First-principles data

| Formula | System | Functional | Remark | Result |
|---|---|---|---|---|
| aqueous cleavage of the Si-O bond of Si(OSi(OH)3)(OH)2-OSi(OH)3 (a cluster model of SiO2) by water (helped by H3PO4) | 3 additional explicit H₂O, etchant at 1 mol L⁻¹, alternative pathway (associative) rather than the lowest found | ωB97M-V/C-PCM//B3LYP-D4 | this method missed its lab check | Gibbs energy barrier at 25 °C (largest rise from the reactants or any minimum reached first) 85.7 kJ/mol |
| amorphous TeO2 | reaction Te-O + H2O → Te-OH + H-O of one molecule with one Te-O bond, at one 2.13 Å bond picked for a low transition state, with the attacked Te bonded to 4 O, and the leaving O to 2 Te at an angle of 112° to the bond, at the transition state | r2SCAN+rVV10 | a learned potential made the glass; a higher saddle may lie on the way | imaginary wavenumber with the rest of the glass held still 142 cm-1; distance from the attacked Te to the leaving O 3.10 Å; distance from the attacked Te to the molecule's O 2.42 Å; distance from the molecule's O to the transferred H 1.16 Å; distance from the leaving O to the transferred H 1.26 Å |